{"formula": "diamond cubic Si", "sg": "Fd-3m", "case": "interstitial vanadium (V, which isn't a vacancy), charge 0, spin 5/2, about Td symmetry, nucleus: Si with 4 Si at 2.36 Å, 6.09 Å from the atom with the most spin, mean of 24 alike", "xc": "DD-PBE0 on HSE06 geometries", "remark": "the ground state is unsure; the isotropic part lacks core polarization", "isotropic hyperfine constant a(²⁹Si) [MHz]": -2.53, "b(²⁹Si) (A∥ = a + 2b) [MHz]": -0.15}
{"formula": "gas-phase dissociation MoCpCl⁺ → MoCp + Cl⁺", "xc": "ωB97M-V//ωB97X-D3(BJ)", "remark": "not checked against measurements", "reaction energy for dissociation at 0 K [eV]": 11.66}
{"formula": "amorphous HfO2 surface bearing 6.7 OH groups per nm²", "case": "bis(cyclopentadienyl)dimethylhafnium adsorbed on a full inhibitor layer of bis(dimethylamino)dimethylsilane (bound by SiMe2(NMe2)2 + H* → SiC4H12N* + C2H7N; 1.7 per nm²), less one molecule per cell,, supercell area of 1.19 nm²", "xc": "optB88-vdW//r²SCAN+rVV10", "remark": "not checked against measurements; one patch of a glass that a learned potential made", "adsorption energy for molecular (undissociated) adsorption, negative if favorable [eV]": -1.36}
{"formula": "electron-attachment-induced cleavage of vapor-phase HCNH into neutral HCN and the atomic hydrogen anion", "case": "parent molecule: iminomethyl radical", "xc": "B2GP-PLYP-D3(BJ)//ωB97X-D3(BJ)", "remark": "not checked against measurements", "thermochemical onset at 0 K [eV]": 0.20}
{"formula": "dissociation of adsorbed HF into F* and H* on Ir(211) at a F precoverage of 14.6 nm⁻²", "case": "A = 1.09 nm²", "xc": "harmonic transition-state theory on optB88-vdW//rev-vdW-DF2", "remark": "the same calculation in rev-vdW-DF2 missed its lab check on clean surfaces' barriers; the layer has a lower arrangement that the search missed; the layer rearranges into a higher form than its reference, and a lower one may exist; only an estimate, as no saddle converged", "log10 γ (reaction probability per gas-phase collision with the surface, no blocking by the layer, 300 °C)": -14.3}
{"formula": "amorphous Al2O3 surface with 7.2 OH groups per nm² after bis(ethylcyclopentadienyl)ruthenium reacts with O-H* to form O-Ru(EtCp)* and release ethylcyclopentadiene", "case": "reaction Ru(EtCp)* + H2 → RuH(EtCp)* + H* (with that H on an atom that held the fragment), 1.11 nm² supercell, gas pressure 10 Pa", "xc": "transition-state theory on optB88-vdW//r²SCAN+rVV10", "remark": "not checked against measurements; one patch of a glass that a learned potential made; the adsorbed molecule has a nearly broken bond; the slab has a lower form", "Arrhenius Ea of the reaction from the adsorbed state at 250 °C [eV]": 0.76, "log10 of the rate constant from the adsorbed state in s⁻¹ at 250 °C": 5.7, "base-10 logarithm of the per-site forward rate in s⁻¹ at 250 °C, assuming no reverse reaction": -4.7}
{"formula": "V2AlC", "sg": "P63/mmc", "case": "Co migration by the vacancy mechanism, on Al's site, paired with a vacancy of Al", "xc": "PBEsol on r²SCAN geometries", "remark": "the same calculation in r2SCAN missed its lab check", "activation energy of diffusion at a fixed vacancy concentration [eV]": 0.95}
{"formula": "amorphous In-Ga-Zn-O (In:Ga:Zn = 1:4:1)", "case": "Ga atom (bonded to 4 O; 3.18 Å from the defect) at interstitial H (charge -1; as a hydroxyl; nearest metals Ga at 2.4 Å, Zn at 2.6 Å, In at 2.8 Å, In at 2.9 Å and Ga at 3.2 Å)", "xc": "LAK on r²SCAN geometries", "remark": "such values missed their lab check; a learned potential made the glass; metals trap two of the electrons, and in HSE06 such forms are almost never as stable as charge +1; the sign means little, as η is near 1", "⁷¹Ga quadrupolar coupling constant C_Q [MHz]": 12.3}
{"formula": "single interstitial Mg atom in a-SiBCN:H with 8% H", "case": "total charge 0, sample mean over the set of cells", "xc": "PBEsol on r²SCAN geometries", "remark": "not checked against measurements; the glass is a bond-switching model; the guest binds to a flaw of the glass in some cells", "Em (10 Å, from lowest-energy site) [eV]": 2.96}
{"formula": "the gas-phase dissociative electron attachment e⁻ + As(vinyl)3 → As(vinyl)2 + C2H3⁻", "xc": "r²SCAN-D4//ωB97X-D3(BJ)", "remark": "not checked against measurements", "thermochemical onset at 0 K [eV]": 2.06}
{"formula": "interstitial C at the hcp Ru (12 -10 -2 3)/(-4 -6 10 13) asymmetric 53° boundary", "case": "site ranked 64 of 123 by stability with a machine-learned interatomic potential (1 = most stable), 0.77 solute atoms/nm²", "xc": "r²SCAN", "remark": "not checked against measurements", "ΔE_seg (reference: solute at its most stable site in bulk Ru, negative = favourable) [eV]": -0.37}
{"formula": "an antiparallel bilayer of PtSe2 on GaSe sliding from AbbA BaC to AbbA CbA stacking", "case": "sites lettered from the bottom, anions in capitals, strained to a common lattice", "xc": "r²SCAN+rVV10", "remark": "not checked against measurements; the shear stress is rough", "peak interlayer shear stress (out of AbbA BaC stacking) [MPa]": 303}